Calculated properties

crystal; space group; theory; remark; result
MnCrSi4; P6_222, No. 180; DFT-r2SCAN; -; "largest local moment 1.55 μB; energy by which FM order is favored over the best competing order -30 meV per magnetic atom"
NbBa3O6; P1, No. 1; DFT-r2SCAN; the magnetic order is undecided; "largest local moment 0.53 μB; magnetization 0.07 T; energy by which FM order is favored over the best competing order 0.0 meV per magnetic atom"
Ni8Mn4OS11; P63mc; DFT-r2SCAN; -; "largest local moment 4.11 μB; magnetization 0.00 T; energy by which FM order is favored over the best competing order -183 meV per magnetic atom"
OsRu2Ti3P3; Cm, No. 8; r2SCAN+rVV10; the magnetic order is undecided; "largest local moment 0.21 μB; magnetization 0.00 T; magnitude of the spin polarization at the Fermi level 0.00 %; energy by which FM order is favored over the best competing order -2 meV per magnetic atom"
Bi2TiNbO7; C2; DFT-r2SCAN; the magnetic order is undecided; "largest local moment 0.38 μB; magnetization 0.08 T; magnitude of the spin polarization at the Fermi level 100 %; energy by which FM order is favored over the best competing order 3 meV per magnetic atom"
Ga2Ni2CoGe; P2_12_12_1, No. 19; DFT-r2SCAN; -; "largest local moment 0.81 μB; magnetization 0.00 T; magnitude of the spin polarization at the Fermi level 0.00 %; energy by which FM order is favored over the best competing order -19 meV per magnetic atom"
PtPdFe2; P4/mmm, No. 123; DFT-r2SCAN; -; "largest local moment 3.28 μB; magnetization 1.50 T; magnitude of the spin polarization at the Fermi level 63 %; energy by which FM order is favored over the best competing order 59 meV per magnetic atom"
Ga3Co8Mn4Si; R-3m, No. 166; DFT-r2SCAN; the magnetic order is undecided; "largest local moment 2.97 μB; magnetization 1.15 T; magnitude of the spin polarization at the Fermi level 48 %; energy by which FM order is favored over the best competing order 2 meV per magnetic atom"
MgMnTi2O6; R3; r2SCAN+U; -; "largest local moment 4.14 μB; magnetization 0.00 T; energy by which FM order is favored over the best competing order -3 meV per magnetic atom"
NiKCs4O4; P2_1/c, No. 14; r2SCAN+U; the magnetic order is undecided; "largest local moment 1.86 μB; magnetization 0.00 T"
Cs7B12H12; Pm-3, No. 200; DFT-r2SCAN; the magnetic order is undecided; "largest local moment 0.02 μB; magnetization 0.02 T; magnitude of the spin polarization at the Fermi level 59 %"
PtFeLiO4; Imma, No. 74; DFT-r2SCAN; -; "largest local moment 3.94 μB; magnetization 0.00 T; energy by which FM order is favored over the best competing order -6 meV per magnetic atom"
VPt2O6; P2/m, No. 10; r2SCAN+U; -; "largest local moment 0.84 μB; magnetization 0.00 T; energy by which FM order is favored over the best competing order -9 meV per magnetic atom"
hexagonal Gd2O3; P-3m1; DFT-r2SCAN; -; "largest local moment 6.84 μB; magnetization 0.00 T; energy by which FM order is favored over the best competing order -5 meV per magnetic atom"
gadolinium titanium niobate; Pna2_1, No. 33; DFT-r2SCAN; the magnetic order is undecided; "largest local moment 6.88 μB; magnetization 0.00 T; energy by which FM order is favored over the best competing order -1 meV per magnetic atom"
ZrRb2F5; P4/mmm, No. 123; r2SCAN+rVV10; the magnetic order is undecided; "largest local moment 0.40 μB; magnetization 0.07 T"